{"compound": "WGeSi", "space_group": "Fdd2, no. 43", "method": "SCAN", "theoretical electronic band gap [eV]": 0.00}
{"compound": "NaCl-type SrSe", "method": "DFT-PBE", "theoretical electronic band gap [eV]": 2.27, "experiment": "optical gap = 3.73 eV (NaCl type, 300 K, absorption edge)"}